am-InGaZnO4, O atom (bonded to 1 In, 1 Ga and 1 Zn; 2.77 Å from the defect) at an O vacancy holding one H (charge +1; as H on metal; the missing O was bonded to 1 In, 1 Ga and 1 Zn; nearest metals Ga at 2.0 Å, Zn at 2.0 Å, In at 2.5 Å, Zn at 3.2 Å and In at 3.4 Å)
functional: LAK on r2SCAN geometries
remark: such values missed their lab check; a learned potential made the glass
quadrupole coupling C_Q of ¹⁷O: 3.78 MHz